Q: What does r²SCAN+rVV10 give for tetragonal CuN3 in I4_1/amd?
A: The volume per atom is 11.4 Å3/atom.

Task: estimate the r²SCAN+U result for RhV2O5 in P1 (remark: the magnetic order is undecided).
Answer: magnetization M 0.38 μB per atom

Task: estimate the DFT-r2SCAN result for rhombohedral KOsO3 in R-3.
Answer: magnetization M 0.00 μB per atom

Q: What does a test of r²SCAN+U's magnetic order (no splitting calculated) give for MnTaO4 in I41md (remark: not an altermagnet)?
A: The HSE06-calculated average altermagnetic (AM) splitting of opposite-spin bands is 0.000 eV.

Q: What does DFT-r2SCAN give for tetragonal Ba2V3MoAs4 in P4/nmm?
A: The ΔEf is -0.82 eV atom⁻¹.

Q: What does r²SCAN+rVV10 give for MnNS in C2/m?
A: The density is 2.55 g cm⁻³, the energy above the lowest-energy combination of other phases is 73 meV/atom and the E_coh is 4.46 eV atom⁻¹.

Task: estimate the DFT-r2SCAN result for monoclinic Cd3IrO6 in P2_1/c.
Answer: density 8.39 g cm⁻³, energy above the lowest-energy combination of other phases 21 meV/atom and E_coh 3.80 eV atom⁻¹

Task: estimate the DFT-r2SCAN result for a (10-17)-oriented surface of rhombohedral HfTi4Mn2 in R-3m.
Answer: E_surf 1.86 J m-2